Calculated properties

Compound	Space group	System	Functional	Result
ordered Hg0.6Zn0.4Te	R3m	-	Stillinger-Weber (force field)	G_VRH 16.75 GPa; Young's modulus E in the Hill approximation 44.94 GPa; elastic modulus C11 75.62 GPa; elastic modulus C12 37.33 GPa; elastic modulus C13 32.56 GPa; elastic modulus C33 69.60 GPa
lutetium trichloride (LuCl3)	P6_3/m	lattice fixed to that of NpCl3	PBEsol	G_VRH 10.01 GPa; Young's modulus E in the Hill approximation 26.27 GPa; elastic modulus C11 42.55 GPa; elastic modulus C12 8.75 GPa; elastic modulus C13 32.96 GPa
Hf4GaGeC2	P-6m2	-	PET-MAD-S 1.6 (machine-learned potential)	G_VRH 101.0 GPa; Young's modulus E in the Hill approximation 246.6 GPa; elastic modulus C11 267.3 GPa; elastic modulus C12 70.79 GPa; elastic modulus C13 96.75 GPa; elastic modulus C33 263.2 GPa
beryllium silver vanadium selenide BeAg2VSe4	I-4	-	MACE-MPA-0 (machine-learned potential)	G_VRH 15.24 GPa; Young's modulus E in the Hill approximation 41.38 GPa; elastic modulus C11 66.78 GPa; elastic modulus C12 46.21 GPa; elastic modulus C13 39.93 GPa; elastic modulus C33 55.92 GPa
lanthanum indium nitride La3InN2	P6_3/mmc	-	PET-OMat-S (machine-learned potential)	G_VRH 27.87 GPa; Young's modulus E in the Hill approximation 73.27 GPa; elastic modulus C11 113.5 GPa; elastic modulus C12 46.25 GPa; elastic modulus C13 39.43 GPa; elastic modulus C33 114.9 GPa
strontium fluorotitanate (SrTiF6)	R-3m	lattice fixed to that of SrCrF6	PBEsol	G_VRH 24.45 GPa; Young's modulus E in the Hill approximation 66.33 GPa; elastic modulus C11 104.3 GPa; elastic modulus C12 70.19 GPa; elastic modulus C13 45.53 GPa
Ti5Mo intermetallic	P-3m1	lattice fixed to that of V5Mo	MACE-MPA-0 (machine-learned potential)	G_VRH 34.96 GPa; Young's modulus E in the Hill approximation 100.4 GPa; elastic modulus C11 308.3 GPa; elastic modulus C12 244.0 GPa; elastic modulus C13 236.6 GPa; elastic modulus C33 324.3 GPa
Sn6Al2PN	C2/m	-	PET-OMat-S (machine-learned potential)	G_VRH 12.02 GPa; Young's modulus E in the Hill approximation 33.52 GPa; Poisson's ratio (Voigt–Reuss–Hill average) 0.394; polycrystalline longitudinal sound velocity 3.395 km/s; aggregate shear-wave velocity VS 1.420 km/s; Debye temperature (elastic) 169.2 K
Sc4ZrAg intermetallic	P4/mmm	-	MACE-MPA-0 (machine-learned potential)	G_VRH 30.07 GPa; Young's modulus E in the Hill approximation 75.69 GPa; elastic modulus C11 103.7 GPa; elastic modulus C12 12.86 GPa; elastic modulus C13 42.40 GPa; elastic modulus C33 68.30 GPa
sodium tantalum vanadium sulfide Na2TaVS4	P-6	-	MACE-MPA-0 (machine-learned potential)	G_VRH 41.09 GPa; Young's modulus E in the Hill approximation 100.6 GPa; maximum zone-centre vibrational frequency of the computational cell 359.2 cm⁻¹; energy per atom referenced to the P-6m2 atomic arrangement 10.84 meV atom⁻¹; Poisson's ratio (Voigt–Reuss–Hill average) 0.224; polycrystalline longitudinal sound velocity 4.924 km/s
RuW3Ni2Ag2Al8	Fmmm	-	MACE-MPA-0 (machine-learned potential)	G_VRH 55.49 GPa; Young's modulus E in the Hill approximation 149.7 GPa; Poisson's ratio (Voigt–Reuss–Hill average) 0.349; polycrystalline longitudinal sound velocity 5.269 km/s; aggregate shear-wave velocity VS 2.537 km/s; Debye temperature (elastic) 348.5 K
ordered CsMg0.5Zn0.5P	P-4m2	-	PET-OMat-S (machine-learned potential)	G_VRH 14.31 GPa; Young's modulus E in the Hill approximation 34.37 GPa; elastic modulus C11 56.46 GPa; elastic modulus C12 6.88 GPa; elastic modulus C13 10.53 GPa; elastic modulus C33 20.40 GPa